Relaxed structures from a DFT study of these cases:
- an O vacancy with added F near the interface of monoclinic HfO2(001) on amorphous SiO2
- an O vacancy near the interface of monoclinic HfO2(001) on amorphous SiO2

They can include metastable forms and reference structures, such as a clean host or a free molecule. Learned potentials proposed many of the starting structures, and made any amorphous part.

A periodic cell (FHf50O178Si39, charge +1), relaxed in r2SCAN:
268
Lattice="11.4649 0 0 0.1224 11.5557 0 0 0 26.6217" pbc="T T T"
O 0.555 4.059 0.017
O 10.49 1.844 0.075
O 2.901 8.628 0.072
O 7.956 8.864 0.131
O 3.446 11.306 0.076
O 1.195 6.712 0.165
O 6.122 4.149 0.274
O 2.78 2.276 0.503
O 9.675 5.279 0.539
O 0.604 9.292 0.48
O 7.451 0.272 0.591
Hf 5.68 11.406 0.655
O 5.521 6.996 0.76
Hf 3.606 6.776 0.914
Hf 10.016 9.017 0.96
Hf 0.782 2.213 1.2
Hf 7.737 4.518 1.193
Hf 9.118 0.817 1.364
Hf 4.708 3.187 1.357
Hf 0.188 5.55 1.531
Hf 2.401 10.086 1.524
O 3.619 4.905 1.741
Hf 6.854 8.012 1.697
O 1.176 0.294 1.769
O 8.296 2.723 1.786
O 5.85 9.736 1.873
O 10.686 7.336 1.977
O 5.467 1.463 2.359
O 10.105 10.719 2.379
O 0.941 3.748 2.522
O 7.777 6.173 2.453
O 3.301 8.352 2.545
O 10.812 1.738 2.728
O 8.666 8.658 2.747
O 6.292 4.061 2.801
O 1.695 6.255 2.809
O 3.832 10.972 2.77
O 8.115 0.608 3.244
O 3.537 2.858 3.22
O 10.36 5.056 3.184
O 1.23 9.714 3.245
O 5.897 7.612 3.503
Hf 9.582 6.866 3.627
Hf 0.315 11.526 3.639
Hf 7.124 2.341 3.657
Hf 2.627 4.618 3.697
Hf 4.816 9.37 3.732
Hf 3.936 1.063 4.008
Hf 8.612 10.371 4.032
Hf 10.874 3.317 4.146
Hf 1.807 7.914 4.096
Hf 6.317 5.714 4.164
O 1.911 0.785 4.403
O 6.555 10.217 4.394
O 8.856 3.026 4.498
O 4.324 5.393 4.491
O 11.333 7.481 4.572
O 5.835 1.332 5.04
O 10.47 10.502 5.037
O 1.302 3.627 5.096
O 8.183 5.87 5.107
O 3.681 8.251 5.171
O 11.133 1.435 5.337
O 6.583 3.765 5.375
O 2.076 6.071 5.433
O 9.326 7.994 5.415
O 8.07 8.693 5.358
O 4.322 10.758 5.359
O 3.579 2.057 5.902
O 10.494 4.393 5.947
O 1.435 9.035 5.869
O 8.226 11.367 5.907
O 5.947 6.598 6.08
Hf 6.225 11.141 6.226
Hf 1.58 1.729 6.291
Hf 8.476 4.033 6.328
Hf 3.917 6.371 6.392
Hf 11.042 8.624 6.409
Hf 9.877 0.405 6.708
Hf 5.284 2.799 6.727
Hf 0.767 5.054 6.792
Hf 7.699 7.238 6.839
Hf 3.147 9.672 6.769
O 8.966 2.231 7.141
F 6.606 9.131 7.138
O 2.158 11.456 7.074
O 4.355 4.556 7.168
O 11.382 6.878 7.31
O 10.886 10.285 7.647
O 6.185 1.1 7.657
O 1.639 3.357 7.712
O 8.593 5.623 7.778
O 4.016 7.974 7.795
O 4.825 10.518 7.947
O 0.087 1.287 7.953
O 7.005 3.639 8.002
O 9.311 8.197 8.049
O 2.441 5.929 8.069
O 8.795 0.068 8.512
O 1.96 9.273 8.493
O 4.245 2.44 8.552
O 11.139 4.709 8.63
O 6.657 7.048 8.685
Hf 7.902 1.878 8.912
Hf 1.075 11.121 8.896
Hf 3.298 4.221 9.006
Hf 10.216 6.517 9.102
Hf 5.58 8.789 9.059
Hf 4.679 0.618 9.302
Hf 0.142 2.895 9.381
Hf 9.354 9.824 9.373
Hf 7.077 5.194 9.471
Hf 2.451 7.552 9.491
O 2.698 0.226 9.697
O 7.344 9.549 9.695
O 9.62 2.432 9.878
O 5.076 4.89 9.888
O 0.511 7.082 9.973
O 11.238 10.132 10.208
O 6.567 0.839 10.254
O 2.004 3.175 10.314
O 8.946 5.381 10.416
O 4.405 7.729 10.429
O 0.446 0.99 10.55
O 7.315 3.292 10.547
O 5.094 10.226 10.558
O 2.817 5.601 10.672
O 9.673 7.921 10.743
O 4.297 1.624 11.084
O 2.091 8.851 11.132
O 8.941 10.947 11.14
O 11.235 3.862 11.272
O 6.694 6.103 11.537
Hf 2.289 1.21 11.552
Hf 9.201 3.617 11.614
Hf 7.035 10.462 11.617
Hf 4.688 5.894 11.685
Hf 6.113 2.189 11.815
Hf 0.093 8.247 11.752
Hf 10.729 11.535 11.839
Hf 3.822 9.474 11.968
Hf 1.531 4.588 12.064
O 7.487 8.745 12.346
Hf 8.394 7.022 12.399
O 3.023 11.163 12.399
O 4.987 3.848 12.516
O 1.45 6.878 12.605
O 10.967 9.838 12.723
O 9.621 1.659 12.798
O 7.199 0.664 12.885
O 2.521 2.884 12.863
O 3.993 7.697 13.035
O 0.683 0.656 13.138
O 7.588 3.068 13.062
O 9.33 4.935 13.106
O 5.457 10.5 13.111
O 10.468 7.064 13.187
O 3.263 5.382 13.313
O 4.762 1.582 13.621
Si 3.976 3.084 13.574
Si 2.697 6.878 13.634
Si 8.236 1.702 13.664
O 0.45 4.774 13.679
Si 10.562 5.578 13.966
Si 5.026 0.037 14.272
O 1.585 9.821 14.27
O 8.074 6.947 14.37
Si 0.833 11.301 14.47
O 3.857 3.494 15.084
O 2.276 7.41 15.105
O 3.932 10.989 15.105
O 10.788 11.058 15.056
O 8.201 1.674 15.283
O 6.135 0.254 15.409
O 8.929 9.164 15.526
O 10.373 5.38 15.56
Si 1.576 8.807 15.558
O 1.542 0.434 15.697
Si 8.23 7.701 15.775
O 11.484 8.66 15.945
Si 10.323 9.811 16.001
Si 6.888 1.396 16.254
Si 2.898 11.128 16.326
O 6 2.756 16.427
O 6.768 7.855 16.418
Si 4.605 3.597 16.503
O 2.397 9.618 16.711
O 4.782 5.179 16.755
O 9.072 6.972 16.984
Si 10.266 5.888 17.093
O 0.202 6.565 17.542
O 10.205 10.361 17.496
O 3.43 0.344 17.57
O 3.547 2.998 17.554
O 7.202 0.803 17.721
O 4.583 7.728 17.672
Si 6.095 8.333 17.791
Si 4.231 6.159 17.932
O 6.338 9.919 17.856
O 2.657 5.984 18.144
O 10.008 4.747 18.257
Si 3.087 1.707 18.392
O 1.509 1.711 18.699
Si 7.033 11.093 18.727
Si 1.234 6.385 18.768
Si 10.061 10.608 19.074
O 5.038 5.661 19.241
O 6.684 7.718 19.188
O 8.467 10.707 19.393
O 10.742 0.396 19.456
O 1.366 7.756 19.594
O 3.98 1.739 19.719
Si 10.728 4.417 19.709
O 0.671 5.219 19.735
Si 0.389 1.49 19.855
O 10.761 9.397 19.897
O 5.933 11.372 19.874
O 11.032 2.863 19.98
Si 6.186 6.448 20.056
O 7.433 5.484 20.348
O 1.826 10.164 20.446
Si 0.747 8.943 20.47
Si 4.827 0.787 20.702
O 9.835 4.881 20.981
O 1.187 1.033 21.215
O 5.867 1.706 21.516
O 5.495 6.832 21.484
O 3.684 0.007 21.584
Si 8.36 5.02 21.587
Si 2.199 11.265 21.592
O 5.246 4.194 21.962
O 0.57 8.486 22.022
O 7.773 3.593 22.157
Si 6.269 3.002 22.365
Si 5.051 5.696 22.547
O 8.317 6.171 22.755
O 1.71 10.621 23.025
O 3.553 5.823 23.075
Si 0.758 9.327 23.388
O 6.065 2.487 23.901
O 5.993 5.806 23.864
O 10.783 9.783 23.95
Si 7.386 6.569 24.035
O 10.133 0.682 24.309
O 1.694 4.731 24.334
O 7.12 8.133 24.3
O 11.268 2.965 24.378
Si 3.221 5.177 24.529
O 8.286 10.393 24.493
O 3.529 1.409 24.566
O 1.357 8.388 24.565
O 10.679 5.47 24.747
Si 9.816 10.747 24.787
Si 4.8 2.422 24.878
O 4.103 3.868 24.917
Si 0.332 4.349 25.03
Si 11.098 1.599 25.176
Si 7.283 9.404 25.302
O 8.116 5.982 25.377
O 1.125 1.05 25.666
O 3.493 6.219 25.683
O 5.945 10.188 25.711
Si 9.68 6.189 25.787
Si 2.762 1.075 25.956
O 10.122 7.705 26.004
Si 1.406 8.199 26.16
O 5.203 1.815 26.352
O 9.986 10.758 26.409

A periodic cell (FHf50O178Si39, net moment 1 μB), relaxed in r2SCAN:
268
Lattice="11.4649 0 0 0.1224 11.5557 0 0 0 26.6217" pbc="T T T"
O 10.499 1.825 0.105
O 0.536 4.072 0.052
O 2.881 8.628 0.105
O 7.934 8.822 0.12
O 3.454 11.306 0.092
O 1.164 6.726 0.188
O 6.157 4.151 0.296
O 2.785 2.28 0.512
O 9.649 5.29 0.526
O 0.59 9.307 0.514
O 7.456 0.224 0.661
Hf 5.677 11.39 0.714
O 5.438 6.982 0.825
Hf 3.521 6.762 0.983
Hf 9.998 9.014 0.978
Hf 0.788 2.223 1.222
Hf 7.764 4.479 1.236
Hf 9.133 0.782 1.414
Hf 4.736 3.178 1.389
Hf 0.137 5.577 1.578
Hf 2.421 10.087 1.561
O 3.599 4.863 1.74
Hf 6.827 7.975 1.694
O 1.2 0.304 1.775
O 8.313 2.677 1.805
O 5.858 9.709 1.903
O 10.633 7.347 1.994
O 5.489 1.433 2.375
O 10.14 10.682 2.397
O 0.919 3.766 2.541
O 7.758 6.151 2.459
O 3.31 8.351 2.588
O 10.825 1.742 2.74
O 8.622 8.669 2.729
O 6.295 4.005 2.814
O 1.703 6.274 2.795
O 3.877 10.96 2.78
O 3.563 2.841 3.246
O 10.346 5.116 3.234
O 8.185 0.57 3.325
O 1.258 9.729 3.275
O 5.944 7.592 3.553
Hf 7.144 2.282 3.699
Hf 2.622 4.6 3.691
Hf 9.503 6.967 3.707
Hf 0.346 11.552 3.654
Hf 4.865 9.349 3.78
Hf 3.994 1.033 4.047
Hf 1.788 7.925 4.135
Hf 8.674 10.296 4.109
Hf 10.865 3.348 4.154
Hf 6.315 5.66 4.163
O 1.947 0.781 4.41
O 4.312 5.406 4.446
O 8.862 3.051 4.495
O 6.669 10.097 4.452
O 11.235 7.556 4.554
O 10.563 10.548 5.04
O 5.883 1.297 5.056
O 1.315 3.633 5.101
O 8.234 5.915 5.108
O 3.665 8.232 5.179
O 11.158 1.47 5.336
O 6.605 3.755 5.371
O 2.061 6.074 5.411
O 8.95 8.377 5.371
O 4.382 10.722 5.363
O 3.6 2.031 5.914
O 1.37 8.958 5.92
O 10.503 4.371 5.972
O 8.313 11.222 6.013
O 5.967 6.425 6.073
Hf 1.601 1.736 6.284
Hf 8.48 4.053 6.341
Hf 10.852 8.634 6.332
Hf 3.936 6.351 6.376
Hf 6.317 10.909 6.371
Hf 9.937 0.425 6.719
Hf 5.32 2.741 6.712
Hf 7.685 7.306 6.745
Hf 3.121 9.653 6.748
Hf 0.774 5.074 6.784
O 6.448 8.899 6.865
O 2.12 11.434 7.035
O 8.943 2.225 7.108
O 4.331 4.511 7.128
O 11.288 6.868 7.235
O 10.895 10.268 7.621
O 6.202 1.086 7.671
O 1.652 3.369 7.712
O 8.594 5.636 7.785
O 4.01 7.94 7.804
O 0.13 1.312 7.94
O 4.722 10.516 7.941
O 7.014 3.638 7.992
O 2.438 5.928 8.038
O 9.285 8.216 8.057
O 1.996 9.295 8.507
F 7.203 10.408 8.456
O 9.061 0.207 8.632
O 4.267 2.43 8.552
O 11.168 4.73 8.64
O 6.66 7.014 8.652
Hf 7.921 1.875 8.901
Hf 5.715 8.8 8.904
Hf 1.066 11.101 8.865
Hf 3.32 4.207 8.965
Hf 10.234 6.534 9.065
Hf 4.709 0.593 9.28
Hf 0.172 2.907 9.363
Hf 7.103 5.202 9.421
Hf 2.507 7.559 9.438
Hf 9.277 9.857 9.378
O 2.704 0.238 9.675
O 9.639 2.52 9.854
O 5.097 4.902 9.854
O 0.539 7.124 9.911
O 7.437 9.051 10.23
O 11.178 10.117 10.172
O 6.61 0.831 10.286
O 2.027 3.172 10.308
O 8.956 5.409 10.441
O 4.442 7.764 10.393
O 0.448 0.98 10.53
O 7.336 3.294 10.534
O 5.19 10.26 10.508
O 2.836 5.606 10.632
O 9.728 7.872 10.777
O 4.327 1.615 11.078
O 2.108 8.879 11.099
O 8.906 10.966 11.147
O 11.264 3.872 11.276
Hf 2.312 1.201 11.518
O 6.716 6.11 11.525
Hf 9.229 3.624 11.589
Hf 4.712 5.936 11.62
Hf 0.128 8.259 11.708
Hf 7 10.518 11.658
Hf 6.13 2.221 11.797
Hf 10.726 11.538 11.803
Hf 3.851 9.472 11.872
Hf 1.568 4.593 12.028
Hf 8.48 6.935 12.312
O 7.532 8.734 12.422
O 3.068 11.161 12.375
O 5.001 3.855 12.496
O 1.478 6.886 12.552
O 10.992 9.853 12.693
O 9.63 1.665 12.793
O 2.535 2.888 12.844
O 7.198 0.697 12.914
O 4.003 7.749 13.006
O 0.689 0.655 13.108
O 7.619 3.103 13.055
O 9.366 4.978 13.087
O 5.479 10.491 13.128
O 10.519 7.088 13.203
O 3.303 5.415 13.272
Si 3.989 3.093 13.548
O 4.766 1.588 13.624
Si 2.719 6.902 13.587
Si 8.249 1.734 13.663
O 0.499 4.786 13.667
Si 10.62 5.598 13.949
O 1.585 9.829 14.247
Si 5.02 0.047 14.268
O 8.059 6.992 14.298
Si 0.826 11.3 14.437
O 10.782 11.058 15.038
O 3.868 3.522 15.056
O 2.277 7.413 15.063
O 3.928 10.999 15.103
O 8.199 1.699 15.285
O 6.132 0.257 15.409
O 10.408 5.387 15.542
Si 1.572 8.805 15.52
O 8.919 9.174 15.513
O 1.527 0.434 15.676
Si 8.209 7.71 15.723
O 11.479 8.651 15.905
Si 10.324 9.805 15.976
Si 6.883 1.404 16.247
Si 2.878 11.126 16.307
O 5.989 2.758 16.429
O 6.75 7.871 16.38
Si 4.593 3.599 16.485
O 2.38 9.612 16.686
O 4.769 5.178 16.761
O 9.03 6.947 16.928
Si 10.245 5.894 17.067
O 3.523 2.987 17.518
O 10.216 10.339 17.482
O 3.396 0.331 17.567
O 0.141 6.614 17.568
O 4.563 7.731 17.638
O 7.199 0.802 17.713
Si 6.078 8.329 17.763
Si 4.191 6.169 17.912
O 6.323 9.915 17.852
O 2.61 6.008 18.092
O 9.991 4.736 18.217
Si 3.069 1.706 18.373
O 1.493 1.727 18.691
Si 7.025 11.092 18.715
Si 1.201 6.395 18.762
Si 10.059 10.594 19.057
O 4.959 5.681 19.248
O 6.649 7.699 19.162
O 10.735 0.386 19.434
O 8.463 10.694 19.369
O 1.358 7.739 19.625
O 3.974 1.743 19.692
Si 10.699 4.41 19.676
O 0.649 5.202 19.704
Si 0.371 1.49 19.84
O 10.755 9.389 19.895
O 5.933 11.384 19.867
O 10.998 2.856 19.961
Si 6.133 6.444 20.047
O 7.375 5.465 20.315
O 1.813 10.161 20.447
Si 0.736 8.938 20.486
Si 4.816 0.798 20.688
O 9.793 4.887 20.93
O 1.169 1.033 21.2
O 5.845 1.723 21.508
O 5.462 6.832 21.481
O 3.669 0.017 21.563
Si 8.322 5.03 21.553
Si 2.184 11.269 21.588
O 5.216 4.2 21.979
O 0.559 8.495 22.04
O 7.747 3.608 22.146
Si 6.247 3.01 22.374
Si 5.03 5.705 22.566
O 8.291 6.206 22.692
O 1.699 10.633 23.021
O 3.544 5.835 23.119
Si 0.745 9.341 23.407
O 6.064 2.478 23.902
O 6.003 5.82 23.854
O 10.765 9.799 23.947
Si 7.39 6.602 23.999
O 10.127 0.689 24.329
O 7.1 8.162 24.268
O 11.246 2.971 24.415
O 1.713 4.677 24.367
O 8.271 10.404 24.508
O 3.541 1.418 24.59
Si 3.224 5.173 24.576
O 1.348 8.419 24.591
O 10.708 5.487 24.754
Si 9.802 10.755 24.804
Si 4.816 2.422 24.909
O 4.142 3.88 24.938
Si 0.334 4.348 25.065
Si 11.097 1.596 25.205
O 8.144 6.016 25.314
Si 7.266 9.406 25.311
O 1.131 1.049 25.664
O 3.46 6.215 25.729
O 5.936 10.192 25.736
Si 9.689 6.208 25.776
Si 2.765 1.075 25.977
O 10.138 7.721 25.996
Si 1.382 8.215 26.191
O 5.228 1.815 26.376
O 9.974 10.757 26.421

A periodic cell (FHf50O178Si39, net moment 1 μB), relaxed in r2SCAN:
268
Lattice="11.4649 0 0 0.1224 11.5557 0 0 0 26.6217" pbc="T T T"
O 10.534 1.827 0.075
O 0.55 4.07 0.053
O 2.896 8.634 0.12
O 7.947 8.824 0.114
O 3.493 11.312 0.124
O 1.186 6.725 0.204
O 6.153 4.163 0.332
O 7.466 0.309 0.425
O 2.782 2.282 0.511
O 9.65 5.281 0.54
O 0.599 9.301 0.521
Hf 5.72 11.405 0.662
O 5.451 7.014 0.8
Hf 3.542 6.762 0.985
Hf 10.012 8.992 0.97
Hf 0.792 2.217 1.23
Hf 9.116 0.771 1.299
Hf 7.771 4.464 1.265
Hf 4.74 3.164 1.405
Hf 0.14 5.573 1.586
Hf 2.428 10.082 1.585
Hf 6.828 7.99 1.7
O 1.215 0.302 1.799
O 8.35 2.664 1.782
O 3.619 4.872 1.766
O 5.895 9.755 1.925
O 10.643 7.341 2.008
O 5.452 1.398 2.344
O 10.146 10.694 2.372
O 0.915 3.762 2.544
O 7.747 6.147 2.474
O 3.312 8.339 2.602
O 10.821 1.729 2.74
O 8.636 8.664 2.711
O 1.692 6.266 2.821
O 6.33 3.943 2.856
O 3.841 10.919 2.853
O 8.026 0.47 3.038
O 3.534 2.828 3.24
O 10.338 5.107 3.24
O 1.237 9.713 3.288
O 5.924 7.57 3.538
Hf 7.181 2.191 3.713
Hf 2.616 4.596 3.701
Hf 9.495 6.965 3.72
Hf 0.327 11.543 3.661
Hf 4.87 9.336 3.796
Hf 3.954 1.034 4.049
Hf 8.691 10.354 4.022
Hf 10.851 3.335 4.152
Hf 6.326 5.637 4.176
Hf 1.782 7.922 4.153
O 1.919 0.754 4.436
O 8.854 3.025 4.495
O 4.321 5.38 4.464
O 6.729 10.004 4.496
O 11.236 7.547 4.576
O 5.797 1.32 5.025
O 1.296 3.607 5.104
O 8.222 5.906 5.119
O 10.494 10.517 5.051
O 3.663 8.231 5.185
O 11.116 1.429 5.349
O 6.602 3.749 5.411
O 2.065 6.049 5.419
O 8.94 8.341 5.367
O 4.45 10.696 5.405
O 8.12 0.265 5.543
O 3.567 2.023 5.934
O 10.491 4.377 5.962
O 1.38 8.949 5.964
O 5.966 6.467 6.087
Hf 1.562 1.714 6.295
Hf 10.837 8.614 6.348
Hf 6.427 10.926 6.304
Hf 8.465 4.061 6.352
Hf 3.934 6.326 6.373
Hf 9.798 0.419 6.705
Hf 5.317 2.708 6.704
Hf 0.761 5.049 6.781
Hf 7.682 7.341 6.777
Hf 3.144 9.651 6.764
O 6.431 8.949 6.999
O 4.33 4.486 7.128
O 2.14 11.418 7.054
O 8.982 2.289 7.174
O 11.34 6.846 7.246
F 8.423 10.24 7.221
O 10.928 10.281 7.639
O 6.264 1.028 7.667
O 1.653 3.351 7.719
O 8.56 5.636 7.792
O 3.958 7.909 7.796
O 0.116 1.313 7.936
O 6.983 3.642 8.013
O 9.375 8.128 8.038
O 4.775 10.52 7.978
O 2.436 5.889 8.052
O 4.298 2.405 8.559
O 11.16 4.704 8.646
O 2.04 9.302 8.605
O 9.069 0.296 8.707
O 6.678 7.041 8.735
Hf 7.913 1.924 8.934
Hf 5.622 8.775 8.93
Hf 1.05 11.114 8.856
Hf 3.312 4.165 8.95
Hf 10.221 6.51 9.071
Hf 9.321 9.878 9.239
Hf 4.702 0.575 9.291
Hf 0.146 2.88 9.361
Hf 7.086 5.201 9.438
Hf 2.461 7.493 9.424
O 7.343 9.623 9.627
O 2.696 0.246 9.671
O 9.63 2.555 9.9
O 5.058 4.903 9.862
O 0.498 7.116 9.949
O 11.233 10.095 10.208
O 6.587 0.85 10.268
O 2.034 3.111 10.303
O 4.367 7.715 10.432
O 0.434 0.976 10.521
O 8.943 5.412 10.453
O 5.124 10.213 10.535
O 7.311 3.309 10.563
O 2.763 5.568 10.649
O 9.61 7.95 10.705
O 4.31 1.573 11.118
O 8.942 10.921 11.128
O 2.076 8.806 11.169
O 11.278 3.815 11.326
Hf 2.296 1.156 11.515
O 6.676 6.075 11.55
Hf 9.213 3.656 11.624
Hf 4.685 5.914 11.632
Hf 7.051 10.477 11.562
Hf 11.448 8.376 11.664
Hf 10.576 0.023 11.802
Hf 6.117 2.202 11.803
Hf 1.605 4.481 11.99
Hf 3.933 9.454 11.96
Hf 8.371 7.037 12.322
O 7.409 8.723 12.278
O 2.997 11.077 12.343
O 4.947 3.831 12.515
O 1.527 7.307 12.608
O 10.939 9.919 12.749
O 9.616 1.665 12.81
O 7.191 0.681 12.888
O 2.514 2.831 12.884
O 0.683 0.669 13.115
O 7.594 3.096 13.071
O 9.42 4.956 13.12
O 10.447 7.171 13.125
O 4.102 7.731 13.092
O 5.465 10.496 13.1
O 3.205 5.47 13.223
Si 3.979 3.03 13.573
O 0.601 5.124 13.554
Si 2.756 6.973 13.64
O 4.757 1.552 13.665
Si 8.226 1.72 13.662
Si 10.619 5.713 13.91
Si 5.04 0.007 14.282
O 8.079 6.96 14.32
O 1.578 9.847 14.279
Si 0.827 11.32 14.45
O 3.852 3.546 15.053
O 2.312 7.435 15.128
O 3.947 10.938 15.104
O 10.804 11.083 15.102
O 8.184 1.685 15.286
O 6.149 0.217 15.421
O 10.503 5.458 15.508
Si 1.565 8.823 15.549
O 8.925 9.171 15.506
O 1.574 0.474 15.651
Si 8.221 7.703 15.726
O 11.469 8.639 15.902
Si 10.323 9.804 15.99
Si 6.878 1.385 16.253
Si 2.892 11.134 16.301
O 5.962 2.73 16.417
O 6.765 7.867 16.388
Si 4.584 3.6 16.483
O 2.35 9.646 16.72
O 4.78 5.177 16.759
O 9.051 6.941 16.926
Si 10.289 5.914 17.048
O 3.441 0.349 17.539
O 3.51 3.002 17.52
O 10.202 10.297 17.508
O 0.166 6.642 17.584
O 4.575 7.733 17.639
O 7.2 0.802 17.725
Si 6.092 8.33 17.766
Si 4.207 6.17 17.912
O 6.336 9.915 17.855
O 2.627 6.006 18.099
O 10.039 4.731 18.176
Si 3.083 1.703 18.366
O 1.507 1.684 18.681
Si 7.031 11.089 18.727
Si 1.224 6.4 18.773
Si 10.06 10.577 19.078
O 4.979 5.68 19.244
O 6.664 7.703 19.164
O 10.74 0.372 19.437
O 8.465 10.694 19.392
Si 10.72 4.403 19.649
O 1.385 7.741 19.639
O 3.986 1.744 19.686
O 0.666 5.202 19.703
Si 0.38 1.475 19.833
O 11.019 2.849 19.927
O 10.762 9.378 19.922
O 5.93 11.374 19.873
Si 6.151 6.445 20.044
O 7.39 5.462 20.306
Si 0.752 8.934 20.5
O 1.818 10.165 20.454
Si 4.819 0.798 20.689
O 9.801 4.869 20.899
O 1.171 1.035 21.202
O 5.851 1.722 21.503
Si 8.338 5.017 21.539
O 5.481 6.835 21.478
O 3.67 0.026 21.567
Si 2.187 11.273 21.594
O 5.222 4.202 21.965
O 7.755 3.599 22.132
O 0.589 8.482 22.051
Si 6.251 3.012 22.366
Si 5.044 5.705 22.558
O 8.316 6.186 22.685
O 1.705 10.634 23.028
O 3.559 5.854 23.112
Si 0.763 9.334 23.415
O 6.021 5.806 23.843
O 6.063 2.488 23.895
O 10.774 9.78 23.939
Si 7.41 6.583 23.991
O 10.155 0.677 24.316
O 7.129 8.144 24.253
O 11.323 2.946 24.398
O 1.712 4.728 24.362
O 8.281 10.39 24.49
O 3.547 1.411 24.591
Si 3.231 5.194 24.568
O 1.365 8.419 24.604
O 10.694 5.447 24.757
Si 9.81 10.745 24.786
Si 4.81 2.433 24.897
O 4.131 3.886 24.916
Si 0.353 4.339 25.065
Si 11.144 1.573 25.185
O 8.148 5.997 25.313
Si 7.278 9.389 25.296
O 1.158 0.995 25.663
O 3.48 6.223 25.73
O 5.933 10.148 25.717
Si 9.69 6.182 25.782
Si 2.786 1.065 25.988
O 10.149 7.694 26.001
Si 1.401 8.213 26.204
O 5.219 1.838 26.368
O 9.986 10.743 26.403
